Within r2SCAN molecular dynamics, the recoil ejection of Al from the surface of bare α-Al2O3(1-102) (kick along the outward normal to the Al atom, which has 5 Al-O bonds to the surface and lies 0.41 Å below the highest atom, 1.22 nm² cell at 0 K, one trajectory after a recoil of 19.8 eV) is found to have a peak restoring force on Al of 7.26 eV/Å, an aluminum height increase Δh at peak force of 1.16 Å, a trajectory angle to the surface normal upon detachment of the aluminum of 26 degrees, a kinetic energy of Al parallel to the surface at the moment of escape of 0.54 eV, a total kinetic energy of the slab atoms at the moment the Al comes clear of 2.30 eV and a maximum substrate atom displacement at the moment of Al escape of 1.70 Å.